{"formula": "IrPuCsO6", "sg": "C2/m", "xc": "r2SCAN+U", "asymmetry parameter η of the Cs EFG tensor": 0.32, "electric field gradient (EFG) V_zz at iridium nuclei [×10²¹ V/m²]": -14.3, "asymmetry parameter η of the Ir EFG tensor": 0.29}
{"formula": "Ti3Bi", "sg": "Pm-3n", "xc": "r2SCAN", "magnetic Curie temperature [K]": 191, "molecular-field ordering temperature [K]": 232, "Curie-Weiss temperature θ_CW [K]": 232, "magnon bandwidth W [meV]": 246, "magnon stiffness [meV Å²]": 305, "A_ex [pJ/m]": 4.3}
{"formula": "SnGa4Sb2Se", "sg": "I-42m", "case": "Mn_Ga, defect formation energy minimized over growth conditions", "xc": "r2SCAN+rVV10 with HSE06 band edges", "remark": "further charges may be stable", "defect formation energy at mid-gap [eV]": 1.32}
{"formula": "Ag2SrGeSe2S2", "sg": "C2", "xc": "GW (G0W0 from r2SCAN)", "calculated bandgap energy [eV]": 1.41}
{"formula": "Ca2SnN", "sg": "P21/m", "xc": "r2SCAN", "heat of formation [eV atom⁻¹]": -0.82}
{"formula": "In4IrNiY2", "sg": "Amm2", "xc": "r2SCAN", "modulus of the iridium nuclear quadrupole coupling e²Qq/h [MHz]": 132, "highest ν_NQR(Ir) [MHz]": 72.5}
{"formula": "alpha-quartz germanium oxide", "sg": "P3_121", "case": "Al_Ge–H_i complex", "xc": "HSE06", "(1+/0) charge transition level above the VBM [eV]": 0.62, "(1+/0) charge transition level below the CBM [eV]": 4.93}
{"formula": "BiCa2SbO6", "sg": "R3", "xc": "r2SCAN", "√⟨u_c²⟩ of O at 298 K [Å]": 0.097, "rms displacement of O perpendicular to c at 298 K [Å]": 0.089}